[HSE06 at r2SCAN's lattice] diamond cubic Si [Fd-3m], interstitial C, charge -1, Cs symmetry, local vibrational mode: the highest of 2: harmonic frequency calculated in the 64-atom host supercell with one k-point = 1020 cm-1
[rev-vdW-DF2] hydroxylated (101) face of α-cristobalite SiO2 with 4.9 OH nm⁻² present as single silanols, band of the O-H stretch of OH bonded to Si (2 modes per cell) at the reacting site before the step O-H* + GaMe3 → O-GaMe2* + CH4, supercell cross-section 1.6 nm² (remark: such values missed their lab check in r2SCAN+rVV10): intensity-weighted band center in the harmonic approximation = 3622 cm-1